{"formula": "additional nickel atom in the amorphous CaMgSi2O6 matrix", "case": "q = 0, average of the lowest-energy sites of the cells", "xc": "r²SCAN", "remark": "this method missed its lab check; a learned potential made the glass", "distance from Ni to its nearest neighbor [Å]": 1.83}
{"formula": "an extra Ni atom in hydrogenated amorphous silicon carbonitride (SiCN:H) with 39% H", "case": "charge +2, mean over cells' lowest sites", "xc": "r²SCAN", "remark": "this method missed its lab check; the glass is a bond-switching model", "distance from Ni to its nearest neighbor [Å]": 1.75}
{"formula": "SiC", "sg": "P63mc, no. 186", "case": "Ni on Si's site at the C core of the basal 90° Shockley partial, 4H polytype, Burgers vector 1/3⟨1-100⟩, line along ⟨11-20⟩, glide plane (0001), core structure: glide set, with the double-period reconstruction, one defect per 12.3 Å of line", "xc": "r²SCAN", "nearest-neighbor distance of Ni in bulk, q = -1 [Å]": 1.97, "Löwdin charge of Ni in the bulk, charge state -1 [e]": 1.12, "local magnetic moment of Ni in the bulk host, charge state -1 (Hirshfeld partitioning) [Bohr magnetons]": 1.58}